Computed values

SrPdIn2 (Cmcm, No. 63) was studied in r²SCAN, where its calculated E_gap equals 0.0 eV. magnesium boron nitride (P6_3/mmc, No. 194) was studied in r²SCAN, harmonic, where its lowest Γ-point optical phonon frequency (r2SCAN, negative if imaginary) equals 53 1/cm, its frequency of the top phonon branch at Γ at the r2SCAN level, ignoring LO-TO splitting equals 1848 1/cm, its r2SCAN frequency of the softest cell-doubling mode (imaginary shown as negative) equals 28 1/cm, its most negative vibrational frequency with the r2SCAN meta-GGA (0 if all frequencies are real) equals -66 1/cm and its maximum phonon frequency (r2SCAN) equals 1848 1/cm. Within GGA-PBE, Eu3Pt4In2 (C2/c) is found to have a total magnetic moment per atom of 2.3 μ_B/atom. Within PBEsol+DMFT at 600 K with a fixed double counting, Th2MnAl4 (Cmcm) (double counting: fixed, kelvin: 600) is found to have a proportion of states on the magnetic ions at the poorer edge of the DMFT band gap, defined as 0 if the gap is absent or set by a broad band of 0.0 %.